Simulation summary

| compound | symmetry | functional | result | experimental value |
|---|---|---|---|---|
| Bi2PTe3I3 | P31m, #157 | HSE06 | theoretical band gap 1.4 eV | - |
| MgV2Ir3Sb3 | Imm2, #44 | r2SCAN | formation energy -0.5 eV per atom | - |
| CaZnSi | P63/mmc, #194 | r2SCAN | shear modulus 50 GPa; Young's modulus 117 GPa | - |
| Na2Mo2O7 (disodium dimolybdate) | C2/m, #12 | HSE06 | theoretical least direct gap 5.45 eV; theoretical band gap with spin-orbit coupling 5.28 eV; density 3.22 g/cm³; energy above competing phases 5 meV/atom | Na2Mo2O7 (orthorhombic, Cmce): density 3.53 g/cm³ |